{"compound": "CsNa2P11", "space_group": "No. 4", "method": "r2SCAN", "density [g/cm³]": 2.24, "cohesive energy [eV/atom]": 3.21}
{"compound": "YMgCu4", "space_group": "F-43m", "method": "r2SCAN", "density [g/cm³]": 6.62, "energy above competing phases [meV/atom]": -33, "cohesive energy [eV/atom]": 3.79, "states at Fermi level [per eV per atom]": 0.39}
{"compound": "CoRhAlGe2", "space_group": "No. 156", "method": "r2SCAN", "density [g/cm³]": 7.68, "cohesive energy [eV/atom]": 4.63, "states at Fermi level [per eV per atom]": 0.259}
{"compound": "B2TeF6", "space_group": "P3121", "method": "r2SCAN+rVV10", "density [g/cm³]": 2.72, "energy above competing phases [meV/atom]": 50, "cohesive energy [eV/atom]": 4.90}
{"compound": "NiPtGe3", "space_group": "No. 164", "method": "r2SCAN", "density [g/cm³]": 9.69, "energy above competing phases [meV/atom]": 51, "cohesive energy [eV/atom]": 4.64, "states at Fermi level [per eV per atom]": 0.32}
{"compound": "Na2ScInS4", "space_group": "No. 166", "method": "r2SCAN+rVV10", "density [g/cm³]": 3.43, "energy above competing phases [meV/atom]": 1, "cohesive energy [eV/atom]": 4.26}
{"compound": "BaLaPt2Si6", "space_group": "No. 99", "method": "r2SCAN", "density [g/cm³]": 7.29, "energy above competing phases [meV/atom]": 4, "cohesive energy [eV/atom]": 5.30, "states at Fermi level [per eV per atom]": 0.29}
{"compound": "chalcopyrite zinc germanium arsenide", "method": "r2SCAN+rVV10", "density [g/cm³]": 5.37, "energy above competing phases [meV/atom]": -65, "cohesive energy [eV/atom]": 3.18, "measured": "density = 5.32 g/cm³ (chalcopyrite)"}